Within HSE06+D3(BJ), an O vacancy near the interface of an amorphous Al₂O₃ layer on a WSe₂ monolayer (a-Al₂O₃ side, 2.5 Å from interface 2, site with 3 Al nearest neighbors) (remark: one site in one model; one charge is only metastable; this method missed its lab check) is found to have a defect level (+1/0) above the valence band edge of monolayer WSe₂ of -0.08 eV, an ε(+1/0) below the CBM of monolayer WSe₂ of 1.82 eV, a defect level (+1/0) above E_V of a-Al₂O₃ of 2.17 eV and a CTL (+1/0) depth below the a-Al₂O₃ CBM of 3.26 eV.
interstitial H close to the interface between an h-BN overlayer and monolayer WSe₂ (3.3 Å into the h-BN from interface 2, bonded to 1 N at charge +1, bonded to 2 B at charge -1) was studied in HSE06+D3(BJ) (remark: one site in one model; one charge is only metastable; includes a wider rearrangement of the stack; not converged with the cell's size; this method missed its lab check), where its defect level (+1/0) above the valence band edge of monolayer WSe₂ equals 2.18 eV, its ε(+1/0) below the CBM of monolayer WSe₂ equals -0.44 eV, its transition level above valence band of h-BN (+1/0) equals 3.69 eV and its transition level below conduction band of h-BN (+1/0) equals 1.83 eV.